HSE06 ΔSCF on r2SCAN+rVV10 geometries predicts that an F atom (bonded to C, and to Hf of the surface) of intact adsorbed hexafluorobutadiene on fluorinated m-HfO2(-111) slab with 18.3 F atoms per nm² of surface (θ = 0.76 nm⁻²) (remark: its lab check passed, but had no case like this; the surface is metastable, as it has a lower form) has a binding energy Eb of the fluorine 1s level with respect to the vacuum level of the surface without adsorbates (calibrated to one measured line) of 693.55 eV.
HSE06 ΔSCF on r2SCAN+rVV10 geometries predicts that an F atom (bonded to Mo, and to Zn of the surface; one of 3 alike) of intact adsorbed MoF6 on bare wurtzite ZnO(10-10) (coverage 0.75 per nm²) (remark: its lab check passed, but had no case like this; at best metastable, as a reacted form is lower; a bond of the surface opens) has a binding energy Eb of the fluorine 1s level with respect to the vacuum level of the surface without adsorbates (calibrated to one measured line) of 689.86 eV.
PBEsol ΔSCF on r2SCAN+rVV10 geometries predicts that an F atom (in F5Mo; bonded to Mo; F-Mo 1.85 Å) of reacted MoF6 (split into F5Mo (on O and Sn) and F (on Sn)) on bare rutile SnO2(110) (coverage 0.78 per nm²) (remark: its lab check passed, but had no case like this; other products may be lower; less sure, as electrons probably drifted into a level that the hole pulls down) has a binding energy Eb of the fluorine 1s level with respect to the vacuum level of the surface without adsorbates (calibrated to one measured line) of 691.04 eV.
HSE06 ΔSCF on r2SCAN+rVV10 geometries predicts that an F atom (bonded to Xe) of intact adsorbed XeF2 on pristine anatase TiO2(101) (θ = 0.86 nm⁻²) (remark: its lab check passed, but had no case like this; at best metastable, as a reacted form is lower; less sure, as electrons probably drifted into a level that the hole pulls down) has a binding energy Eb of the fluorine 1s level with respect to the vacuum level of the surface without adsorbates (calibrated to one measured line) of 691.04 eV.
r2SCAN ΔSCF on r2SCAN+rVV10 geometries predicts that an F atom (bonded to Pt of the surface) of the adsorbed product of the step WF6 → WF5* + F* on bare Pt(111) (coverage 0.94 per nm²) (remark: its lab check passed, but had no case like this; the program warned about the relaxation's electronic state; the product may have lower forms) has a binding energy of the F 1s photoemission line (zero at the Fermi level, calibrated using one measured line) of 681.28 eV.
r2SCAN ΔSCF on r2SCAN+rVV10 geometries gives a surface F atom (bonded to Si, and to Ti of the adsorbate; 0.1 Å above the adsorbate-free surface's top heavy atom) beside intact adsorbed Ti(NMe2)4 on F/Si(100)-(2×1) (1 ML, one F per dimer atom) (θ = 0.85 nm⁻²) (remark: its lab check passed, but had no case like this; partly dissociated, with a bond stretched by over 18%; at best metastable, as a reacted form is lower) a binding energy Eb of the fluorine 1s level with respect to the vacuum level of the surface without adsorbates (calibrated to one measured line) of 690.79 eV.
r2SCAN ΔSCF on r2SCAN+rVV10 geometries predicts that an F atom (bonded to Ga of the surface) of reacted F2 (split into F (on As) and F (on Ga)) on clean (110)-oriented GaAs surface (θ = 0.74 nm⁻²) (remark: its lab check passed, but had no case like this; other products may be lower) has a binding energy Eb of the fluorine 1s level with respect to the vacuum level of the surface without adsorbates (calibrated to one measured line) of 688.15 eV.
r2SCAN ΔSCF on r2SCAN+rVV10 geometries predicts that an F atom (in CF; bonded to C) of reacted CF2 (split into CF (on Co) and F (on Co)) on adsorbate-free Co (0001) facet (θ = 1.19 nm⁻²) (remark: its lab check passed, but had no case like this; other products may be lower) has a binding energy of the F 1s photoemission line (zero at the Fermi level, calibrated using one measured line) of 685.89 eV.
PBEsol ΔSCF on r2SCAN+rVV10 geometries predicts that an F atom (bonded to C; one of 2 alike) of intact adsorbed CF2 on amorphous Al2O3 with 7.2 F per nm² (coverage 0.90 per nm²) (remark: its lab check passed, but had no case like this; one small patch, and a learned potential made the glass; the surface is metastable, as it has a lower form; at best metastable, as a reacted form is lower; less sure, as electrons probably drifted into a level that the hole pulls down) has a binding energy Eb of the fluorine 1s level with respect to the vacuum level of the surface without adsorbates (calibrated to one measured line) of 695.84 eV.
r2SCAN ΔSCF on r2SCAN+rVV10 geometries predicts that an F atom (bonded to Cl; accepting an H bond from O; one of 3 alike) of intact adsorbed ClF3 on Si0.5Ge0.5(100) with every Si–Ge dimer saturated by OH (on Si) and H (on Ge), adjacent dimers in a row oppositely oriented (θ = 0.82 nm⁻²) (remark: one random arrangement of the alloy; at best metastable, as a reacted form is lower; less sure, as electrons probably drifted into a level that the hole pulls down) has a binding energy Eb of the fluorine 1s level with respect to the vacuum level of the surface without adsorbates (calibrated to one measured line) of 688.24 eV.
r2SCAN ΔSCF on r2SCAN+rVV10 geometries gives an F atom (bonded to 3 Ta of the surface; one of 2 alike) of reacted WF6 (split into F4W (on Ta) and 2 × F (on Ta)) on adsorbate-free Ta (110) facet (θ = 0.81 nm⁻²) (remark: its lab check passed, but had no case like this; other products may be lower) a binding energy of the F 1s photoemission line (zero at the Fermi level, calibrated using one measured line) of 685.41 eV.
PBEsol ΔSCF on r2SCAN+rVV10 geometries gives a surface F atom (bonded to Al, and to Ti of the adsorbate; 0.2 Å below the adsorbate-free surface's top heavy atom; one of 2 alike) beside intact adsorbed TiCl4 on AlN(0001) slab with three F adatoms per four first-layer Al atoms (θ = 1.00 nm⁻²) (remark: its lab check passed, but had no case like this; the slab has an unscreened polarization field; the slab's own field lowers the top's lines by roughly 0.55 eV against the substrate's; a bond of the surface opens) a binding energy Eb of the fluorine 1s level with respect to the vacuum level of the surface without adsorbates (calibrated to one measured line) of 692.13 eV.
PBEsol ΔSCF on r2SCAN+rVV10 geometries predicts that an F atom (bonded to Ti) of intact adsorbed TiF4 on adsorbate-free Ru (0001) facet (θ = 0.99 nm⁻²) (remark: its lab check passed, but had no case like this) has a binding energy of the F 1s photoemission line (zero at the Fermi level, calibrated using one measured line) of 683.88 eV.
r2SCAN ΔSCF on r2SCAN+rVV10 geometries predicts that an F atom (in F3S, which has no bond to the surface; bonded to S; one of 3 alike) of reacted SF6 (split into F3S (with no bond to the surface) and 3 × F (on Cu)) on bare Cu(100) (coverage 0.99 per nm²) (remark: its lab check passed, but had no case like this; other products may be lower; a charge-transfer final state, so the main line may lie higher) has a binding energy of the F 1s photoemission line (zero at the Fermi level, calibrated using one measured line) of 687.48 eV.
RPBE ΔSCF on r2SCAN+rVV10 geometries predicts that an F atom (bonded to Ti, and to Ir of the surface; F-Ti 2.08 Å, F-surface Ir 2.06 Å) of intact adsorbed TiF4 on Ir(111), with a quarter layer of O in fcc hollows (2×2) (coverage 0.98 per nm²) (remark: its lab check passed, but had no case like this; partly dissociated, with a bond stretched by over 18%; a bond of the surface opens) has a binding energy of the F 1s photoemission line (zero at the Fermi level, calibrated using one measured line) of 683.16 eV.
PBEsol ΔSCF on r2SCAN+rVV10 geometries predicts that an F atom (bonded to Hf; accepting an H bond from N; one of 4 alike) of intact adsorbed HfF4 on TiN(111) with a full NH adlayer extending the nitrogen sublattice (θ = 1.08 nm⁻²) (remark: its lab check passed, but had no case like this; an idealized termination) has a binding energy of the F 1s photoemission line (zero at the Fermi level, calibrated using one measured line) of 683.72 eV.
HSE06 ΔSCF predicts that an added F atom (bonded to 1 Si at 1.63 Å; 0.4 Å into the Si0.75Ge0.25 from the Si0.75Ge0.25/SiO2 interface at the channel's upper face) at an O vacancy with added 2 F (charge 0; 0.2 Å into the Si0.75Ge0.25 from the Si0.75Ge0.25/SiO2 interface at the channel's upper face) in a stack of HfO2/SiO2/Si0.75Ge0.25(001) (channel strained to Si) (remark: atoms' shifts narrowly missed their lab check; one small model of the interface; the alloy is an ordered stand-in) has a F 1s core-level energy below the Si0.75Ge0.25 valence band maximum, with one-point calibration to experiment of 685.36 eV.
HSE06 ΔSCF on r2SCAN+rVV10 geometries predicts that a surface F atom (bonded to Si, and to Hf of the adsorbate; level with the adsorbate-free surface's top heavy atom) beside intact adsorbed Hf(OMe)4 on β-phase Si3N4(0001) with F and NH densities of 6.0 and 6.0 per nm² (θ = 0.67 nm⁻²) (remark: its lab check passed, but had no case like this; at best metastable, as a reacted form is lower) has a binding energy Eb of the fluorine 1s level with respect to the vacuum level of the surface without adsorbates (calibrated to one measured line) of 692.31 eV.
PBEsol ΔSCF on r2SCAN+rVV10 geometries gives an F atom (in F5Mo; bonded to Mo; one of 3 alike) of reacted MoF6 (split into F5MoO (with O from the slab, on In) and F (on In)) on bixbyite-phase In2O3 (111) surface after fluorination (3.4 × 10¹⁴ bridging F atoms/cm²) (θ = 0.56 nm⁻²) (remark: its lab check passed, but had no case like this; other products may be lower; less sure, as electrons probably drifted into a level that the hole pulls down) a binding energy Eb of the fluorine 1s level with respect to the vacuum level of the surface without adsorbates (calibrated to one measured line) of 691.13 eV.
RPBE ΔSCF on r2SCAN+rVV10 geometries gives an F atom (in F4W; bonded to W) of the adsorbed product of the step WF5* → WF4* + F* (earlier: WF6 dissociates at its bond to F) on adsorbate-free W (110) facet (θ = 0.88 nm⁻²) (remark: its lab check passed, but had no case like this; the product may have lower forms) a binding energy of the F 1s photoemission line (zero at the Fermi level, calibrated using one measured line) of 684.63 eV.
PBEsol ΔSCF on HSE06 geometries predicts that an added F atom (bonded to 2 In at 2.10 to 2.14 Å with an angle of 106°; 1.0 Å into the amorphous InGaZn4O7 from the interface) at an O vacancy with added F (charge +1; 1.0 Å into the amorphous InGaZn4O7 from the interface) in a stack of amorphous Al2O3 on amorphous InGaZn4O7 (remark: atoms' shifts narrowly missed their lab check; one small model of the interface; includes a wider rearrangement of the stack) has a F 1s core level to amorphous InGaZn4O7 VBM energy separation (calibrated to one measured peak) of 683.68 eV.
PBEsol ΔSCF on r2SCAN+rVV10 geometries predicts that an F atom (in F2N; bonded to N; one of 2 alike) of reacted NF3 (split into F2N (on Ge) and F (on Ge)) on Ge(100)-(2×1), with one OH and one H on each dimer, and every OH on the same side of the row (coverage 0.78 per nm²) (remark: other products may be lower; less sure, as electrons probably drifted into a level that the hole pulls down) has a binding energy Eb of the fluorine 1s level with respect to the vacuum level of the surface without adsorbates (calibrated to one measured line) of 690.78 eV.
PBEsol ΔSCF on r2SCAN+rVV10 geometries gives an F atom (bonded to C; one of 5 alike) of intact adsorbed hexafluoroacetylacetone (enol) on bare hexagonal La2O3(0001) (coverage 0.83 per nm²) (remark: its lab check passed, but had no case like this; a little less sure, as it converged slowly) a binding energy Eb of the fluorine 1s level with respect to the vacuum level of the surface without adsorbates (calibrated to one measured line) of 692.62 eV.
HSE06 ΔSCF on r2SCAN+rVV10 geometries predicts that an F atom (bonded to W, and to Zr of the surface; one of 3 alike) of intact adsorbed WF6 on clean monoclinic ZrO2(-111) surface (θ = 0.75 nm⁻²) (remark: its lab check passed, but had no case like this; at best metastable, as a reacted form is lower) has a binding energy Eb of the fluorine 1s level with respect to the vacuum level of the surface without adsorbates (calibrated to one measured line) of 690.94 eV.